DFT results

Calculations on Ag2SnTe3 (Imm2) with r2SCAN+rVV10 yield a modulus of rigidity (G) of 12 GPa and a modulus of elasticity of 32 GPa.
With r2SCAN+U, we obtain for Mn2Si3O(PO4)6 (R-3) a largest site-resolved magnetic moment of 2.56 μB, a magnetization of 0.00 T and an energy by which FM order is favored over the best competing order of -4 meV per magnetic atom.
Calculations on Cs2TaVN4 (F-43m) with r²SCAN yield a density of 5.79 g/cm3, a formation energy with respect to competing phases of 10 meV per atom and a cohesive energy of 5.18 eV per atom.
Calculations on AgBe2AlO4 (R-3m) with DD-r2SCANH with spin-orbit coupling yield a calculated E_gap of 4.29 eV.